[r2SCAN+rVV10 with HSE06 band edges] aluminum arsenide (110)/copper aluminum diselenide (110) interface: ΔEv (AlAs relative to CuAlSe₂) = 0.262 eV, ΔEc (AlAs relative to CuAlSe₂) = -0.0682 eV
[r2SCAN+rVV10 with HSE06 band edges] aluminum nitride (101̄0)/magnesium orthosilicate (100) interface: ΔEv (AlN relative to Mg₂SiO₄) = 1.93 eV, ΔEc (AlN relative to Mg₂SiO₄) = 0.793 eV
[r2SCAN+rVV10 with HSE06 band edges] tungsten diselenide (0001)/c-BN (110) interface: ΔEv (WSe₂ relative to BN) = 2.99 eV, ΔEc (WSe₂ relative to BN) = -1.38 eV
[r2SCAN+rVV10] sodium fluoride (100)/hexagonal boron nitride (0001) stack: W_sep = 0.289 J m⁻², shortest interatomic distance across the interface = 2.99 Å, interface dipole = -0.292 eV
[DFT (r2SCAN)] Zr₂W₃Al [No. 194]: density = 11.64 g/cm^3, E_hull (compound itself excluded from the hull) = 66 meV atom⁻¹, atomization energy per atom = 6.67 eV atom⁻¹, Fermi-level density of states = 0.77 per eV per atom
[r2SCAN+rVV10 with HSE06 band edges] P63/mmc Ru(0001) on Pnma LaCrO3(110) (remark: this method failed a lab check: a barrier's change between two metals on one substrate): Schottky barrier height for electrons = 2.66 eV, Schottky barrier height for holes = 1.75 eV
[r2SCAN+rVV10 with HSE06 band edges] film of rhodium (001) on spinel-type magnesium gallate (001): Schottky barrier height for electrons = 2.05 eV
[r2SCAN+rVV10 with HSE06 band edges] strontium oxide (100)/ferroelectric orthorhombic zirconia (100) interface: ΔEv (SrO relative to ZrO₂) = 0.854 eV, ΔEc (SrO relative to ZrO₂) = 0.128 eV
[DFT (r2SCAN)] Li₄Zn₃Si₂O₈(O₂) [No. 20]: mean atomic volume = 10.4 A^3/atom
[r2SCAN+rVV10 with HSE06 band edges] beryllium oxide (0001)B/MgO₂H₂ (0001) interface, fit 2: ΔEv (BeO relative to MgO₂H₂) = 0.997 eV, ΔEc (BeO relative to MgO₂H₂) = 4.05 eV
[r2SCAN+rVV10] gallium (111)/lithium hydride (100) stack (remark: this method failed a lab check: work of separation): W_sep = 0.608 J m⁻²
[DFT (r2SCAN)] Zr₄Ta₅Os₂Al(1 0 2) [No. 38]: surface energy σ = 2.58 J m⁻²